the reaction NH3* → NH2* + H* on Rh(211) precovered with 1.7 (Cp) per nm², 1.78 nm² cell | harmonic transition-state theory on optB88-vdW//rev-vdW-DF2 (remark: the same calculation in rev-vdW-DF2 missed its lab check on clean surfaces' barriers; the search may have missed a lower arrangement of the layer) | log10 of the forward rate constant in s⁻¹ (200 °C) 4.5 | log10 of the forward rate constant in s⁻¹ (300 °C) 5.8 | log10 of the forward rate constant in s⁻¹ (400 °C) 6.7 | log10 of the backward rate constant in s⁻¹ (300 °C, per site at unit coverages) 1.5
InGaZnO4 (R3m) with Sb on 11.1% of the Ga sites (1.4×10²¹ cm⁻³), crystal with Ga and Zn in separate layers, periodic array of neutral dopants, at the undoped r2SCAN lattice, site symmetry m | r2SCAN (remark: not checked against measurements; another form is close in energy, and other methods may prefer it) | mean linear lattice strain if the cell were freed 0.642 % | lattice strain along c if the cell were freed 0.509 % | lattice strain perpendicular to c if the cell were freed 0.708 % | linear lattice strain per dopant density 4.71 Å³ | theoretical change in the band gap from the dopants' lattice strain alone -0.071 eV
elementary step Al(C₂H₅)₃* → Al(C₂H₅)₂* + C₂H₅* on CoAl(110) (Al/Co termination) precovered with 2.2 CH₂CHCH₂ per nm², A = 0.91 nm² | harmonic transition-state theory on optB88-vdW//rev-vdW-DF2 (remark: the same calculation in rev-vdW-DF2 missed its lab check on clean surfaces' barriers; no saddle, as the path falls straight to the products; may be too fast, as any rise to the separated fragments isn't counted) | log10 of the reaction probability per collision from the gas (300 °C, if the layer doesn't block it) -0.1
β-Ga₂O₃ in C2/m, selenium at the oxygen position, threefold O site, two Ga_oct neighbors, charge +2, off-center Se, free-carrier scattering neglected, 1e20 cm⁻³ defects | r²SCAN + T-matrix and Boltzmann transport (remark: this method missed its lab check on dopants that give free carriers) | mean phonon-defect scattering rate from the mass change alone (1.5 THz) 0.39 ns⁻¹ | mean phonon-defect scattering rate from the mass change alone (2 THz) 1.7 ns⁻¹ | mean phonon-defect scattering rate from the mass change alone (3 THz) 21 ns⁻¹ | mean phonon-defect scattering rate from the mass change alone (4 THz) 27 ns⁻¹ | mean phonon-defect scattering rate from the mass change alone (6 THz) 26 ns⁻¹
gaseous ScH(NMe2), name: (dimethylamido)hydridoscandium | ωB97M-V//ωB97X-D3(BJ) (remark: not checked against measurements) | adiabatic ionization energy 5.79 eV
gaseous S(NMe2)2, name: bis(dimethylamido)sulfur | CCSD(T)//ωB97X-D3(BJ) (remark: not checked against measurements) | vertical ionization energy 8.21 eV | adiabatic ionization energy 7.31 eV
bare Ge(100) in the p(2×2) buckled-dimer reconstruction, P atom (in Cl2P; bonded to 2 Cl, and to Ge of the surface) of reacted PCl3 (split into Cl2P (on Ge) and Cl (on Ge)), coverage = 0.78/nm2 | HSE06 ΔSCF on r²SCAN+rVV10 geometries (remark: not checked against measurements; other products may be lower; less sure, as electrons probably drifted into a level that the hole pulls down) | core-level P 2p3/2 binding-energy shift (relative to P bonded to 3 Cl in gaseous PCl3) -3.81 eV
TiSi₂O₆ in the amorphous state, reaction Ti-O + NH3 → Ti-NH2 + H-O of one molecule with one Ti-O bond, at one 1.82 Å bond picked for a low transition state, with the attacked Ti bonded to 6 O, and the leaving O to 1 Si and 1 Ti at an angle of 140° to the bond, in the product | r²SCAN+rVV10 (remark: a learned potential made the glass; other bonds change too; the attacked bond doesn't fully break) | Bader charge of the attacked Ti 2.27 e | Bader charge of the leaving O -1.46 e | Bader charge of the molecule's N -1.36 e | Bader charge of the transferred H 0.69 e
a free-standing (110) film of 6 cation layers cut from rutile (P42/mnm) TiO2, 2×1 cell, bare, doped with 1 Zr for Ti per 38 Å² cell, dopants in the middle layers | one-shot HSE06 on r²SCAN+rVV10 orbitals and geometries (remark: not checked against measurements; the k-mesh can miss a band edge) | ionisation energy (face with the higher vacuum level) 8.42 eV | ionisation energy (face with the lower vacuum level) 8.20 eV
4H-SiC, complex formed by vanadium at the silicon position and a hydrogen interstitial, k configuration on the Si sublattice, M(q = +2) = 0 μ_B, M(q = +1) = 1 μ_B | DD-r²SCAN (remark: such values missed their lab check) | relaxation energy (charge +2, from the geometry of charge +1) 0.52 eV | Huang Rhys factor (charge +2, from the geometry of charge +1) 9.8 | effective phonon energy (charge +2, along the +2/+1 configuration coordinate) 47 meV | relaxation energy (charge +1, from the geometry of charge +2) 0.46 eV | Huang Rhys factor (charge +1, from the geometry of charge +2) 9.9 | effective phonon energy (charge +1, along the +2/+1 configuration coordinate) 40 meV
sphalerite (ZnS), titanium at the zinc position, net magnetization 0 μB (q = +2), 1 μB (q = +1) | HISS (remark: this method missed its lab check) | transition level above valence band (+2/+1) 0.47 eV | transition level below conduction band (+2/+1) 3.45 eV
amorphous ternary oxide containing gallium and zinc in a mole ratio of 1 to 1, Zn atom (bonded to 4 O; 3.52 Å from the defect) at interstitial H (charge -1; as H on metal; nearest metals Zn at 1.6 Å, Ga at 1.8 Å, Zn at 2.4 Å, Ga at 3.0 Å and Zn at 3.1 Å) | r2SCAN (remark: not checked against measurements; a learned potential made the glass; usually not the lowest form at this charge; without the cell's charged background, about 0.2 eV higher per unit of positive charge; with the core hole its sign may differ) | initial-state Zn 1s binding-energy shift (relative to its element's mean in the defect-free film) -0.07 eV | initial-state Zn 1s binding-energy shift (relative to the same atom without the defect) -0.30 eV
amorphous InGaZnO4 (cooled at 3 K/ps), Ga atom (neighbours O at 1.80, 1.82 and 1.83 Å; nearest metal Ga at 2.59 Å; 1.74 Å from the defect) at an O vacancy holding one H (charge 0; as H on metal; the missing O was bonded to 3 Ga; nearest metals Ga at 1.7 Å, Ga at 1.9 Å, Ga at 2.2 Å, Ga at 3.0 Å and Zn at 3.4 Å) | HSE06 on r²SCAN geometries (remark: a learned potential made the glass; this form is never the stable one in HSE06) | net s spin on the atom (in its PAW sphere) 0.033 electrons | net p spin on the atom (in its PAW sphere) 0.071 electrons | net d spin on the atom (in its PAW sphere) 0.021 electrons
Al₂Au in Fm-3m, bromine interstitial, HBr and H₂ partial pressures of 1 bar each, compound formation neglected | r²SCAN+rVV10 on rescaled r²SCAN geometries (remark: not checked against measurements; the lowest interstitial has a host atom off its site, which may take a high barrier to reach; in the undisturbed crystal it would dissolve less, bind to vacancies much more strongly and perhaps move faster) | log10 of the solubility in Br atoms per host atom (100 °C) -49.7 | log10 of the solubility in Br atoms per host atom (400 °C) -29.4 | log10 of the solubility in Br atoms per host atom (800 °C) -19.9
GaN, complex formed by scandium at the gallium position and a fluorine interstitial, net magnetization 1 μB (q = 0), 0 μB (q = -1) | HSE06 (remark: one charge is never the lowest (negative U); such values missed their lab check) | effective phonon energy (charge 0, along the 0/-1 configuration coordinate) 21 meV | relaxation energy (charge -1, from the geometry of charge 0) 2.03 eV | Huang Rhys factor (charge -1, from the geometry of charge 0) 48 | effective phonon energy (charge -1, along the 0/-1 configuration coordinate) 41 meV | emission width at 0 K (electron capture at charge 0) 0.42 eV
hydroxylated monoclinic HfO2(-111), with 2.3 terminal OH and 2.3 bridging OH per nm², surface O atom (bonded to Hf, and to Ti of the adsorbate; accepting an H bond from O; level with the adsorbate-free surface's top heavy atom) beside the adsorbed product of the step O-Ti(OiPr)3* + H2O → O-Ti(OH)(OiPr)2* + iPrOH (earlier: Ti(OiPr)4 binds at O-H and loses OiPr as iPrOH), coverage 0.76 per nm² | r²SCAN ΔSCF on r²SCAN+rVV10 geometries (remark: its lab check passed, but had no case like this; the product may have lower forms) | core-level O 1s binding energy (from the vacuum level of the adsorbate-free surface, calibrated to one measured line) 535.17 eV | core-level O 1s binding-energy shift (relative to the substrate's own line) -0.04 eV | initial-state part of the O 1s shift (relative to the substrate's own line) 0.07 eV | final-state (screening) part of the O 1s shift (relative to the substrate's own line) -0.11 eV